Computed values

compound	symmetry	system	theory	remark	result
unpassivated (010)-oriented NiSi (Pnma axes, with b the smallest lattice constant)	-	reaction MoCl5 → MoCl4* + Cl*, 1.13 nm² of surface per supercell	optB88-vdW//r2SCAN+rVV10	not checked against measurements; the slab has a lower form	reaction energy (from the separated reactants to the adsorbed products) -4.06 eV
otherwise H-covered GaN(0001), strained by +1.5% in its plane	-	reaction CH3* + H* → CH4(g) (recombinative desorption) at two neighbouring top atoms (Ga-CH3 and Ga-H), H on three top atoms in four, 1.08 nm² cell	rev-vdW-DF2//r2SCAN+rVV10	r2SCAN+rVV10 missed its lab check on barriers	activation barrier 2.32 eV; reverse barrier (from the adsorbed products) 0.68 eV
a-SiO2 slab with 4.1 surface OH per nm²	-	reaction O-H* + ZrCl4 → O-ZrCl3* + HCl at a full inhibitor layer of (dimethylamino)trimethylsilane (bound by SiMe3(NMe2) + H* → SiC3H9* + C2H7N; 2.8 per nm²), less one molecule per cell,, 1.45 nm² of surface per supercell	ωB97M-V//r2SCAN+rVV10	not checked against measurements; one patch of a glass that a learned potential made; the slab has a lower form	transition-state energy (relative to the separated reactants) -0.24 eV; activation barrier (from the adsorbed state) 0.82 eV; shift of the transition-state energy by the inhibitor (inhibited less uninhibited surface, each at its best site) 0.45 eV; reaction energy (from the separated reactants to the adsorbed products) -0.63 eV; reaction energy (from the separated reactants to the separated products) -0.17 eV
beta-Ga2O3	C2/m	Sn on Ga's site next to a vacancy of Ga, in its lowest form at each charge	DD-r2SCAN	not checked against measurements	lowest principal value of the elastic dipole (positive if it expands the crystal) (charge -2, Fermi level at the valence band top) -0.4 eV; middle principal value of the elastic dipole (positive if it expands the crystal) (charge -2, Fermi level at the valence band top) 7.7 eV; highest principal value of the elastic dipole (positive if it expands the crystal) (charge -2, Fermi level at the valence band top) 18.1 eV
the gas-phase ion-pair formation e⁻ + ZnEt2(AsH3) → ZnEt(AsH3)⁺ + C2H5⁻ + e⁻	-	-	B2GP-PLYP-D3(BJ)//ωB97X-D3(BJ)	not checked against measurements	thermochemical threshold energy at 0 K 8.47 eV
Ru(0001) (clean surface)	-	reaction Ru(C6H6)(chd) → C12H13Ru* + H* (by C-H scission; Ru(C6H6)(chd) = (benzene)(1,3-cyclohexadiene)ruthenium) at a full inhibitor layer of acetylacetone (enol) (bound by Hacac → C5H7O2* + ½ H2; 2.5 per nm²), 1.57 nm² surface unit cell, gas-phase pressure of 10 Pa	transition-state theory on optB88-vdW//r2SCAN+rVV10	not checked against measurements; an unconfirmed saddle; assumes that the H is carried off; the inhibitors move aside, over an unknown barrier; with estimated vibrations	log10 of the net rate per site in s⁻¹, ignoring competing reactions (150 °C) -0.7; log10 of the net rate per site in s⁻¹, ignoring competing reactions (250 °C) -0.8; log10 of the net rate per site in s⁻¹, ignoring competing reactions (350 °C) -0.8
gaseous Nb(OEt)⁻	-	quartet, anion of: ethoxoniobium	ωB97X-D3(BJ)	-	Nb-O distance 1.950 Å
gas-phase reaction Ta(SiH3)F4 → Ta(SiH3)F3 + F	-	-	a collision-limit estimate on PBE0-D3(BJ)	not checked against measurements	log10 of an upper bound on the high-pressure rate constant in s⁻¹ (200 °C) -44.1; log10 of an upper bound on the high-pressure rate constant in s⁻¹ (300 °C) -33.2; log10 of an upper bound on the high-pressure rate constant in s⁻¹ (400 °C) -25.6
Ca7Ni4Sn13	P4/m, no. 83	structure optimized with r2SCAN	HSE06	-	product ρλ of resistivity and mean free path (constant mean free path, along a) 47.8 ×10⁻¹⁶ Ω m²; product ρλ of resistivity and mean free path (constant mean free path, along c) 16.2 ×10⁻¹⁶ Ω m²; product ρλ of resistivity and mean free path (constant mean free path, from the conductivity's mean over directions) 29.0 ×10⁻¹⁶ Ω m²
dissociation step *CH2CC → *CH2 + *C2 on the (111) facet of Cu	-	-	r2SCAN+rVV10//rev-vdW-DF2	the same calculation in rev-vdW-DF2 missed its lab check	activation barrier from the adsorbed reactant 1.99 eV
amorphous Al2O3 with 7.2 OH per nm², carrying the product of Mo(cht)(CO)3 → Mo(cht)(CO)2* + CO	-	reaction Mo(cht)(CO)2* + H2 → MoH(CO)2(cht·H)*, 1.11 nm² of surface per supercell	HSE06-D3(BJ)//r2SCAN+rVV10	not checked against measurements; one patch of a glass that a learned potential made; the slab has a lower form	reaction energy (from the separated reactants to the adsorbed products) 0.53 eV
gas-phase dissociative electron attachment e⁻ + SiMe(NH2)3 → SiMe(NH2)2⁻ + NH2	-	-	r2SCAN-D4//ωB97X-D3(BJ)	not checked against measurements	thermochemical threshold energy at 0 K 3.90 eV
Cs5Hg19	I4/m, no. 87	structure optimized with r2SCAN	PBEsol + Boltzmann transport with a constant mean free path	the same calculation in r2SCAN missed its lab check	ordinary weak-field Hall coefficient at 295 K (negative if electron-like) (field along a) -31.0 ×10⁻¹⁰ m³/C; ordinary weak-field Hall coefficient at 295 K (negative if electron-like) (field along c) -18.4 ×10⁻¹⁰ m³/C; ordinary weak-field Hall coefficient at 295 K (negative if electron-like) (averaged over directions) -26.8 ×10⁻¹⁰ m³/C
wurtzite AlN with 4.17% Mg and 4.17% Si on the cation sublattice	-	relaxed lattice parameters and positions (zero stress), one Al44Mg2Si2N48 SQS, no configurational averaging	r2SCAN+rVV10	-	mean Born effective charge of Al (perpendicular to c) 2.53 e; mean Born effective charge of Al (along c) 2.69 e; mean Born effective charge of Mg (perpendicular to c) 1.81 e; mean Born effective charge of Mg (along c) 1.95 e; mean Born effective charge of Si (perpendicular to c) 3.05 e; mean Born effective charge of Si (along c) 3.19 e
4H-silicon carbide	-	pair made of H in an interstitial position and the Si vacancy (H_i–V_Si), 4H polytype, charge -3, on the Si site with 4 C at 1.88 to 1.89 Å, atom: Si with 4 C at 1.78 to 1.91 Å, 3.0 Å from the defect	HSE06 ΔSCF on r2SCAN geometries	such values missed their lab check; the frozen core may make Si's shifts 10 to 20% too large	core-level Si 2p binding-energy shift (relative to the same site in the perfect crystal) -1.59 eV; core-level Si 2p binding-energy shift (relative to the mean over Si's sites in the perfect crystal) -1.57 eV
Si0.5Ge0.5(100)-(2×1), with one H on each dimer atom	-	reaction Mo(CO)6 → Mo(CO)5* + CO, 1.22 nm² cell	HSE06-D3(BJ)//r2SCAN+rVV10	not checked against measurements; one random arrangement of the alloy	reaction energy (from the separated reactants to the adsorbed products) 0.04 eV; reaction energy (from the separated reactants to the separated products) 0.28 eV; desorption energy of the gaseous product 0.24 eV